DFT results

compound	system	theory	remark	⁶⁹Ga quadrupole coupling constant [MHz]
wurtzite gallium(III) nitride	Cu_Ga, charge 0, spin 1, about Cs symmetry, nucleus: Ga with 4 N at 1.94 to 1.96 Å, 3.23 Å from the atom with the most spin	r2SCAN on HSE06 geometries	the sign means little, as η is near 1	4.78